{"compound": "Ta4Au", "space_group": "Fmmm", "method": "PET-OMAD-S (machine-learned potential)", "bulk modulus [GPa]": 187}